Calculated properties

| compound | symmetry | case | method | remark | Seebeck coefficient at 300 K (doping 1e+18 per cm³) [μV/K] | Seebeck coefficient at 300 K (doping 1e+19 per cm³) [μV/K] | Seebeck coefficient at 300 K (doping 1e+20 per cm³) [μV/K] | Seebeck coefficient at 300 K (doping 1e+21 per cm³) [μV/K] |
|---|---|---|---|---|---|---|---|---|
| Cd1 O6 Sr2 U1 | P21/c | conduction electrons | HSE06 + SOC | The electrons are so heavy that they may hop rather than move in bands, which the calculation assumes | -802 | -603 | -404 | -200 |
| Ba4O3F2 | C2/m | electrons | r²SCAN + SOC | - | -516 | -322 | -150 | -27 |